formula & space group & method & formation energy [eV per atom] \\
\hline
PdIn₁₅Se₁₆S₈ & P1, triclinic & r2SCAN+rVV10 & -0.56 \\